First-principles data

[HSE06 on r2SCAN+rVV10 geometries] In-doped layered hexagonal ZnO with charge-compensating cation vacancies (In on 4.17%, vacancies on 2.08% of cation sites), layers held flat, stress-free, one quasi-random Zn45In2O48 cell (remark: not checked against measurements): relative energy (wurtzite phase = 0) = 104.3 meV per formula unit
[r2SCAN] layered hexagonal (held flat) Al0.83Sc0.17N with Ga on 16.7% of the cation sites, stress-free, one quasi-random Al32Sc8Ga8N48 cell (remark: not checked against measurements): relative energy (wurtzite phase = 0) = 214.8 meV per formula unit
[r2SCAN+rVV10] layered hexagonal AlN (layers constrained to be planar) with 8.33% of the cations replaced by In atoms that fill adjacent basal planes one after another, stress-free, Al44In4N48 cell (remark: not checked against measurements): relative energy (wurtzite phase = 0) = 273.3 meV per formula unit
[r2SCAN] rock salt-type Al0.67Sc0.33N:Ca,Hf (2.08% Ca, 2.08% Hf, relative to all cations), stress-free, one quasi-random Al30Sc16HfCaN48 cell (remark: the same calculation in r2SCAN+rVV10 missed its lab check): relative energy (wurtzite phase = 0) = 153.1 meV per formula unit